DFT results

Formula & Space group & System & Functional & Remark & Formation energy E$_f$ [eV] \\
\hline
BiSb$_3$Se$_2$Te$_4$ & - & neutral antimony antisite on the selenium site (SbSe) (next to 1 Bi and 5 Sb) in a sheet, 20-atom cell, from the pure elements & MACE-MPA-0 (machine-learned potential) & - & 1.18 \\
Ga$_2$InAlO$_6$ & No. 146 & neutral oxygen self-interstitial (O$_{i}$), 40-atom cell, from the pure elements & LDA & doubtful: it includes the strain energy of another functional's geometry & 1.89 \\